Computed values

crystal; space group; case; functional; remark; result
fully passivated Ge(100)-2×1 with one SH on each dimer atom along one side of the row and one H on each along the other; -; "band of the Mo-O stretch of O bonded to Mo (the lower in wavenumber of 2 such; one mode per cell) at the reacting site after the step S-H* + MoO2Cl2 → S-MoO2Cl* + HCl, lateral cell size 1.3 nm²"; r2SCAN+rVV10; the product may have lower forms; "harmonic vibrational frequency 932 cm-1; harmonic wavenumber after deuteration (H → D) 932 cm-1"
beta-Ga2O3; -; pair made of Si on the Ga site and Zn on the Ga site, charge +1, at a 4-fold site of Ga, C1 symmetry, local vibrational mode: the 2nd highest of 4, mainly a stretch of O-Si; DFT-r2SCAN; its lab check passed, but had no case like this; "harmonic frequency 873 cm-1; harmonic vibrational frequency with silicon-30 substituted for the defect's silicon-28 atom 863 cm-1; ¹⁸O-labelled mode wavenumber in the harmonic approximation (label replacing one ¹⁶O at 1.65 Å from the Si of the defect) 860 cm-1"
hexagonal GaN; -; pair made of B on the Ga site and interstitial N, charge 0, Cs symmetry, local vibrational mode: the highest of 10, an asymmetric N-N-B stretch; RPBE at r2SCAN's lattice; -; harmonic frequency 1283 cm-1
SiO2(101) (α-cristobalite, 4.9 single silanols/nm²); -; "band of the O-H stretch of weakly hydrogen-bonded OH bonded to Si (the lower in wavenumber of 2 such; 3 modes per cell) at the reacting site before the step O-H* + Si(nPr)(OMe)3 → O-Si(nPr)(OMe)2* + MeOH, lateral cell size 1.6 nm²"; r2SCAN+rVV10; such values missed their lab check in r2SCAN+rVV10; "intensity-weighted average harmonic wavenumber 3696 cm-1; harmonic wavenumber after deuteration (H → D) 2692 cm-1"
hydroxylated (0001) surface of α-Al2O3 at a bridging OH coverage of 15.3 nm⁻²; -; "band of the symmetric Mo-F stretch of F bonded to Mo (mixed with the Al-O stretch of OH bonded to two Al; bend of OH bonded to two Al; one mode per cell) at the reacting site before the step O-H* + O-MoF5* → (O)2MoF4* + HF (earlier: MoF6 binds at O-H and loses F as HF), lateral cell size 1.4 nm²"; r2SCAN+rVV10; "such values missed their lab check in r2SCAN+rVV10; less sure, as it couples to atoms that were held"; harmonic vibrational frequency 684 cm-1
bare AlN(10-10); -; "band of the symmetric N-C stretch of CH3 bonded to N (the lower in wavenumber of 2 such; one mode per cell) at the reacting site after the step Hf(NMe2)4 → Hf(NMe2)3* + NMe2*, 0.9 nm² cell"; r2SCAN+rVV10; the product may have lower forms; "harmonic vibrational frequency 899 cm-1; harmonic wavenumber after deuteration (H → D) 795 cm-1"
adsorbate-free Mo(110); -; "band of the bend of CH bonded to two C and Mo (mixed with the bend of CH bonded to two C and two Mo; the 3rd highest in wavenumber of 6 such; 2 modes per cell) at the reacting site after the step aniline → NHPh* + H* (aniline dissociates at a bond to H), lateral cell size 1.1 nm²"; r2SCAN+rVV10; "such values missed their lab check in r2SCAN+rVV10; the product may have lower forms"; "intensity-weighted average harmonic wavenumber 1088 cm-1; harmonic wavenumber after deuteration (H → D) 795 cm-1"
amorphous InGaZnO4 surface with 6.9 OH groups per nm²; -; band of the bend of OH bonded to Sn (one mode per cell) at the reacting site after the step O-SnMe3* + H2O → O-SnMe2(OH)* + CH4 (earlier: SnMe4 binds at O-H and loses Me as CH4), lateral cell size 1.2 nm²; r2SCAN+rVV10; "such values missed their lab check in r2SCAN+rVV10; one small patch, and a learned potential made the glass; the product may have lower forms"; "harmonic vibrational frequency 1125 cm-1; harmonic wavenumber after deuteration (H → D) 824 cm-1"
ruthenium(0001) carrying a quarter monolayer of oxygen in hcp hollows, (2×2); -; "band of the rock of CH2 bonded to C and Zn (mixed with the rock of CH3 bonded to C; one mode per cell) at the reacting site after the step ZnEt2 → ZnEt* + Et*, lateral cell size 1.0 nm²"; r2SCAN+rVV10; "such values missed their lab check in r2SCAN+rVV10; the product may have lower forms"; "harmonic vibrational frequency 614 cm-1; harmonic wavenumber after deuteration (H → D) 465 cm-1"
fluorinated hexagonal La2O3(0001), with 15.0 F per nm²; -; "band of the antisymmetric La-F stretch of F bonded to three La (mixed with the antisymmetric La-F stretch of F bonded to four La; La-F stretch of F bonded to three La; 4 modes per cell), 1.2 nm² cell"; r2SCAN+rVV10; "such values missed their lab check in r2SCAN+rVV10; one of several forms of this termination; less sure, as it couples to atoms that were held"; intensity-weighted average harmonic wavenumber 319 cm-1
bixbyite In2O3; -; pair made of Si on the In site and interstitial O, charge +2, C1 symmetry, local vibrational mode: the 3rd highest of 5; DFT-r2SCAN; its lab check passed, but had no case like this; "harmonic frequency 690 cm-1; ¹⁸O-labelled mode wavenumber in the harmonic approximation (label replacing the ¹⁶O of the defect) 688 cm-1; harmonic vibrational frequency with silicon-30 substituted for the defect's silicon-28 atom 686 cm-1"
zinc blende Si0.5Ge0.5; F-43m; pair made of P on the Si site and a F interstitial, an ordered alloy, charge 0, Cs symmetry, local vibrational mode: the 2nd highest of 7, mostly of atoms other than the defect's F and P; HSE06 at r2SCAN's lattice; -; ω_harm (64-site cell, 1 k-point) 436 cm-1